[r2SCAN meta-GGA] MnRhBe2 (#225): shear modulus = 103 GPa, Young's modulus = 258 GPa
[r2SCAN meta-GGA] Ba5Ru2O9(O2) (#15): shear modulus = 42 GPa, Young's modulus = 110 GPa
[r2SCAN meta-GGA] YFeSi3 (#107): shear modulus = 72 GPa, Young's modulus = 183 GPa
[DFT (PBEsol)] Co2(AsO4)Cl (#11): shear modulus = 35 GPa, Young's modulus = 93 GPa
[r2SCAN meta-GGA] distorted-rutile NbO2 (#88): shear modulus = 91 GPa, Young's modulus = 242 GPa; vs measured: shear modulus = 97.19 GPa (tetragonal, 296 K, Hill average from single-crystal constants, ultrasonic pulse)
[r2SCAN meta-GGA] YIrSi (#62): shear modulus = 81 GPa, Young's modulus = 205 GPa
[r2SCAN+rVV10] Cd4ZnTe5 (#160): shear modulus = 15 GPa, Young's modulus = 40 GPa
[r2SCAN+rVV10] Li2CaI4 (C2/m): shear modulus = 6 GPa, Young's modulus = 16 GPa
[r2SCAN meta-GGA] Fe2N (P-1): shear modulus = 78 GPa, Young's modulus = 204 GPa
[r2SCAN meta-GGA] HfZr3N (#31): shear modulus = 64 GPa, Young's modulus = 165 GPa
[r2SCAN meta-GGA] Ti3CN2 (#71): shear modulus = 208 GPa, Young's modulus = 502 GPa
[r2SCAN meta-GGA] Fe2Pt (#227): shear modulus = 91 GPa, Young's modulus = 237 GPa